Computed values

LAK gives Al4AsN3 (space group P-43m) (remark: doubtful: it includes the strain energy of another functional's geometry) an energy of mixing from AlAs and AlN in the F-43m structure of 427.4 meV/atom.